Calculations on CuNiSb in No. 216 with LDA yield a formation energy per atom of -0.10 eV per atom.

With revTPSS, we obtain for ZrPd2Mg in Fm-3m (remark: doubtful) an average Fermi velocity of 5.412 10⁵ m/s.

With LDA, we obtain for K2MgZnF6 in No. 225 (remark: doubtful: it includes the strain energy of another functional's geometry) a formation energy per atom of -3.14 eV per atom.

With PET-OMAD-S (machine-learned potential), we obtain for Ti3GaN in No. 221 an ω_max(Γ) of the simulation cell of 676.6 1/cm.